Calculated properties

Compound & System & Functional & Result \\
\hline
isolated neutral Sc–W atom pair & lowest electronic state found & scalar-relativistic r2SCAN & splitting between the two lowest-energy electron configurations found (R = 1.8 Å) 0.59 eV; splitting between the two lowest-energy electron configurations found (R = 2 Å) 0.63 eV \\
isolated neutral He–Zn atom pair & lowest electronic state found & scalar-relativistic r2SCAN & splitting between the two lowest-energy electron configurations found (R = 0.25 Å) 0.45 eV; splitting between the two lowest-energy electron configurations found (R = 0.3 Å) 0.39 eV; splitting between the two lowest-energy electron configurations found (R = 0.35 Å) 0.35 eV; splitting between the two lowest-energy electron configurations found (R = 0.4 Å) 0.31 eV; splitting between the two lowest-energy electron configurations found (R = 0.45 Å) 0.24 eV; splitting between the two lowest-energy electron configurations found (R = 0.5 Å) 0.13 eV \\
isolated neutral Mg–V atom pair & lowest electronic state found & scalar-relativistic r2SCAN & splitting between the two lowest-energy electron configurations found (R = 0.5 Å) 0.53 eV; splitting between the two lowest-energy electron configurations found (R = 0.6 Å) 0.14 eV; splitting between the two lowest-energy electron configurations found (R = 0.7 Å) 0.36 eV; splitting between the two lowest-energy electron configurations found (R = 0.8 Å) 0.38 eV; splitting between the two lowest-energy electron configurations found (R = 0.9 Å) 0.13 eV; splitting between the two lowest-energy electron configurations found (R = 1 Å) 0.01 eV \\
an isolated pair of neutral F and Ar atoms & lowest electronic state found & scalar-relativistic r2SCAN & splitting between the two lowest-energy electron configurations found (R = 0.15 Å) 0.44 eV; splitting between the two lowest-energy electron configurations found (R = 0.2 Å) 0.24 eV; splitting between the two lowest-energy electron configurations found (R = 0.25 Å) 0.49 eV; splitting between the two lowest-energy electron configurations found (R = 0.3 Å) 0.52 eV; splitting between the two lowest-energy electron configurations found (R = 0.35 Å) 0.23 eV; splitting between the two lowest-energy electron configurations found (R = 0.45 Å) 0.03 eV \\
isolated neutral Si–Ta atom pair & lowest electronic state found & scalar-relativistic r2SCAN & splitting between the two lowest-energy electron configurations found (R = 1.3 Å) 0.23 eV; splitting between the two lowest-energy electron configurations found (R = 1.4 Å) 0.08 eV; splitting between the two lowest-energy electron configurations found (R = 1.6 Å) 0.15 eV; splitting between the two lowest-energy electron configurations found (R = 1.8 Å) 0.05 eV; splitting between the two lowest-energy electron configurations found (R = 2 Å) 0.06 eV; splitting between the two lowest-energy electron configurations found (R = 2.2 Å) 0.05 eV \\
isolated neutral B–Rb atom pair & lowest electronic state found & scalar-relativistic r2SCAN & splitting between the two lowest-energy electron configurations found (R = 2.4 Å) 0.37 eV \\
isolated neutral N–Cd atom pair & lowest electronic state found & scalar-relativistic r2SCAN & splitting between the two lowest-energy electron configurations found (R = 0.25 Å) 0.36 eV; splitting between the two lowest-energy electron configurations found (R = 0.3 Å) 0.35 eV; splitting between the two lowest-energy electron configurations found (R = 0.35 Å) 0.66 eV; splitting between the two lowest-energy electron configurations found (R = 0.4 Å) 0.48 eV; splitting between the two lowest-energy electron configurations found (R = 0.45 Å) 0.57 eV; splitting between the two lowest-energy electron configurations found (R = 1 Å) 0.80 eV \\
isolated neutral Co–As atom pair & lowest electronic state found & scalar-relativistic r2SCAN & splitting between the two lowest-energy electron configurations found (R = 1.3 Å) 0.32 eV; splitting between the two lowest-energy electron configurations found (R = 1.4 Å) 0.44 eV; splitting between the two lowest-energy electron configurations found (R = 1.5 Å) 0.20 eV; splitting between the two lowest-energy electron configurations found (R = 1.6 Å) 0.05 eV; splitting between the two lowest-energy electron configurations found (R = 1.8 Å) 0.06 eV; splitting between the two lowest-energy electron configurations found (R = 2 Å) 0.03 eV \\
isolated neutral Ca–Y atom pair & lowest electronic state found & scalar-relativistic r2SCAN & splitting between the two lowest-energy electron configurations found (R = 0.25 Å) 0.67 eV; splitting between the two lowest-energy electron configurations found (R = 0.3 Å) 0.04 eV; splitting between the two lowest-energy electron configurations found (R = 0.35 Å) 0.40 eV; splitting between the two lowest-energy electron configurations found (R = 0.4 Å) 0.61 eV; splitting between the two lowest-energy electron configurations found (R = 0.45 Å) 0.49 eV; splitting between the two lowest-energy electron configurations found (R = 0.5 Å) 0.57 eV \\
an isolated pair of neutral Fe and Pb atoms & lowest electronic state found & scalar-relativistic r2SCAN & splitting between the two lowest-energy electron configurations found (R = 1 Å) 0.48 eV; splitting between the two lowest-energy electron configurations found (R = 1.1 Å) 0.56 eV; splitting between the two lowest-energy electron configurations found (R = 1.2 Å) 0.04 eV; splitting between the two lowest-energy electron configurations found (R = 1.3 Å) 0.27 eV; splitting between the two lowest-energy electron configurations found (R = 1.4 Å) 0.10 eV; splitting between the two lowest-energy electron configurations found (R = 1.5 Å) 0.35 eV \\
isolated neutral H–Se atom pair & lowest electronic state found & scalar-relativistic r2SCAN & splitting between the two lowest-energy electron configurations found (R = 0.05 Å) 0.45 eV; splitting between the two lowest-energy electron configurations found (R = 0.07 Å) 0.42 eV; splitting between the two lowest-energy electron configurations found (R = 0.1 Å) 0.43 eV; splitting between the two lowest-energy electron configurations found (R = 0.125 Å) 0.55 eV; splitting between the two lowest-energy electron configurations found (R = 0.15 Å) 0.71 eV; splitting between the two lowest-energy electron configurations found (R = 0.2 Å) 0.95 eV \\
isolated neutral Mn–Co atom pair & lowest electronic state found & scalar-relativistic r2SCAN & splitting between the two lowest-energy electron configurations found (R = 0.25 Å) 0.13 eV; splitting between the two lowest-energy electron configurations found (R = 0.3 Å) 0.17 eV; splitting between the two lowest-energy electron configurations found (R = 0.35 Å) 0.68 eV; splitting between the two lowest-energy electron configurations found (R = 0.45 Å) 1 eV; splitting between the two lowest-energy electron configurations found (R = 0.5 Å) 0.11 eV; splitting between the two lowest-energy electron configurations found (R = 0.6 Å) 0.02 eV \\